We ran r2SCAN on an extra O atom in amorphous W39Si23N38 (mean over cells, at the highest saddle of the easiest endless path) (remark: a learned potential made the glass) and found that its distance from O to the nearest host atom is 1.73 Å and its coordination number of O is 3.